DFT results

ωB97M-V//r²SCAN+rVV10 predicts that NH₃ adsorbate on an AlN(10-10) slab whose top Al each carry one F and whose top N each carry one H (1.08 intact molecules per nm²) (remark: not checked against measurements) has a binding energy to the surface (negative if bound) of -0.65 eV. RPBE//rev-vdW-DF2 gives Ru(PF₃)₅ adsorbed on Ru(0001) with an I precoverage of 2.5 nm⁻² (lateral cell area: 1.59 nm²) (remark: the same calculation in rev-vdW-DF2 missed its lab check on clean surfaces; the layer has a lower arrangement that the search missed; the search may have missed a lower arrangement of the layer) a ΔE_ads (negative for stable adsorption) of 0.45 eV and a shift in adsorption energy vs. the clean surface (positive if weaker) of 0.03 eV. rev-vdW-DF2 predicts that Al(N(CH₃)₂)2F* on Al-terminated RuAl(100) (remark: this method missed its lab check) has a ΔE_ads (negative for stable adsorption) of -3.42 eV and a formation energy with Al(s), CH₄(g), NH₃(g), HF(g) and H₂(g) as reference species of -1.45 eV. rev-vdW-DF2 predicts that HCHO adsorbate on PtSi(011) with Si termination, indexed with axes b < a < c (remark: this method missed its lab check) has a ΔE_ads (negative for stable adsorption) of -2.01 eV and a formation energy referenced to gas-phase CH₄, H₂O and H₂ of 0.33 eV. optB88-vdW//rev-vdW-DF2 gives the HCHO adsorbate on the Si termination of hexagonal MoSi₂(10-11) (remark: the same calculation in rev-vdW-DF2 missed its lab check) a ΔE_ads (negative for stable adsorption) of -1.90 eV and a formation energy referenced to gas-phase CH₄, H₂O and H₂ of 0.37 eV. ωB97M-V//r²SCAN+rVV10 gives HF adsorbed on bare α-quartz SiO2(0001), closed by siloxane bridges (coverage 0.70 per nm², intact) (remark: not checked against measurements) a binding energy to the surface (negative if bound) of -0.23 eV. RPBE//rev-vdW-DF2 gives N₂H₄ adsorbed on the MeCp-precovered Ir(111) surface (1.9 MeCp/nm²) (lateral cell area: 1.61 nm²) (remark: the same calculation in rev-vdW-DF2 missed its lab check on clean surfaces) a ΔE_ads (negative for stable adsorption) of -0.31 eV. RPA@PBEsol//r²SCAN+rVV10 predicts that SiCl4 adsorbed on fluorinated wurtzite ZnO(10-10), with 11.9 F per nm² (coverage 0.75 per nm², intact) (remark: not checked against measurements; the surface is metastable, as it has a lower form; at best metastable, as a reacted form is lower in r2SCAN+rVV10) has a binding energy to the surface (negative if bound) of -0.33 eV. RPBE//rev-vdW-DF2 gives CuI adspecies on the Al termination of CuAl₂(001) (theta phase) (remark: the same calculation in rev-vdW-DF2 missed its lab check) a ΔE_ads (negative for stable adsorption) of -2.55 eV and a formation energy (reference species: Cu(s), HI(g), H₂(g)) of -1.37 eV. CCSD(T)-corrected RPA+rSE//r²SCAN+rVV10 gives Hf(NMe2)4 adsorbed on β-Si3N4(0001) with 6.0 OH and 6.0 NH per nm² (coverage 0.67 per nm², intact) (remark: not checked against measurements; the cluster correction is less sure than usual; the surface is metastable, as it has a lower form; at best metastable, as a reacted form is lower in r2SCAN+rVV10) a binding energy to the surface (negative if bound) of -0.84 eV. RPA+rSE@PBEsol//r²SCAN+rVV10 predicts that HfCl₄ on an a-HfO₂ surface with an OH density of 6.7 nm⁻² (0.84 intact molecules per nm²) (remark: not checked against measurements; one small patch, and a learned potential made the glass) has a binding energy to the surface (negative if bound) of -2.87 eV. RPBE//rev-vdW-DF2 predicts that AlH₂F adsorbed on the W (110) facet (remark: the same calculation in rev-vdW-DF2 missed its lab check; some starts fell apart, so it may be short-lived) has a ΔE_ads (negative for stable adsorption) of -2.87 eV and a formation energy (reference species: Al(s), HF(g), H₂(g)) of -3.29 eV. r²SCAN+rVV10//rev-vdW-DF2 gives Mo(C6H6)2 adsorbed on Mo(110) precovered with 4.6 O per nm² (1.75 nm² cell) (remark: the same calculation in rev-vdW-DF2 missed its lab check on clean surfaces) a ΔE_ads (negative for stable adsorption) of -2.12 eV and a shift in adsorption energy vs. the clean surface (positive if weaker) of 0.15 eV. ωB97M-V//r²SCAN+rVV10 predicts that CH₄ on GaN(0001) terminated by a 3:1 mix of OH and H₂O on the top Ga atoms (0.95 intact molecules per nm²) (remark: not checked against measurements; the slab has an unscreened polarization field; the surface is metastable, as it has a lower form) has a binding energy to the surface (negative if bound) of -0.15 eV. vdW-DF2 gives CH3 adsorbed on bare NiAl(110) (coverage 1.08 per nm², intact) (remark: the same calculation in r2SCAN+rVV10 missed its lab check) a binding energy to the surface (negative if bound) of -1.44 eV. HSE06-D3//r²SCAN+rVV10 gives CHF₃ adsorbate on the clean (110) face of rutile-structured TiO₂ (0.87 intact molecules per nm²) (remark: not checked against measurements; depends on the slab's thickness) a binding energy to the surface (negative if bound) of -0.52 eV. r²SCAN+rVV10 gives 3-hexyne adsorbed on Si(100)-(2×1), with one H on each dimer atom (0.85 intact molecules per nm²) (remark: not checked against measurements; at best metastable, as a reacted form is lower in r2SCAN+rVV10) a binding energy to the surface (negative if bound) of -0.36 eV. RPBE-D3//r²SCAN+rVV10 predicts that hydroxylated bixbyite Y₂O₃(111) (3.1 bridging OH per nm²) with adsorbed N₂H₄ (0.52 intact molecules per nm²) (remark: not checked against measurements) has a binding energy to the surface (negative if bound) of -1.13 eV. RPA@PBEsol//r²SCAN+rVV10 gives HNMe2 adsorbed on bare Ge(100), with buckled dimers (p(2×2)) (0.78 intact molecules per nm²) (remark: this method missed its lab check) a binding energy to the surface (negative if bound) of -1.48 eV. rev-vdW-DF2//r²SCAN+rVV10 gives hexafluorobutadiene adsorbed on bare Cu2O(111) (coverage 0.81 per nm², intact) (remark: not checked against measurements; the surface is metastable, as it has a lower form; a bond of the surface opens) a binding energy to the surface (negative if bound) of -1.94 eV. r²SCAN+rVV10 gives Hf(NEt2)4 adsorbed on Si0.5Ge0.5(100)-(2×1), with one H on each dimer atom (0.41 intact molecules per nm²) (remark: not checked against measurements; one random arrangement of the alloy) a binding energy to the surface (negative if bound) of -0.79 eV. optB88-vdW//rev-vdW-DF2 predicts that cyclo[CH(CH3)CH2CH2CH2CH2] adsorbed on Si-terminated ZrSi2(021) (axes c < a < b) (remark: the same calculation in rev-vdW-DF2 missed its lab check) has a ΔE_ads (negative for stable adsorption) of -0.61 eV and a reaction energy of formation from gaseous CH₄ and gaseous H₂ of 3.42 eV. vdW-DF2 predicts that CHF₃ on clean Ti(0001) (0.84 intact molecules per nm²) (remark: the same calculation in r2SCAN+rVV10 missed its lab check) has a binding energy to the surface (negative if bound) of -0.23 eV. r²SCAN+rVV10 gives HCl on clean Ta(110) (0.81 intact molecules per nm²) (remark: this method missed its lab check; at best metastable, as a reacted form is lower in r2SCAN+rVV10) a binding energy to the surface (negative if bound) of -0.35 eV.